Ti2Nb2Ru [R-3m] by GGA-PBEsol -> enthalpy of formation -0.21 eV atom⁻¹
tetragonal Mg₄LaGa₃ [P4/mmm, #123] by DFT-LDA -> enthalpy of formation -0.35 eV atom⁻¹